DFT results

Cs2AgPuCl6 [Fm-3m] was studied in r2SCAN+rVV10 shifted to the HSE06 gap, where its efficiency of an ideal solar cell 0.5 μm thick by direct absorption equals 0.6 %.
Within r2SCAN, Ca2N on BeTe(110) is found to have an interface energy of -1.66 J/m².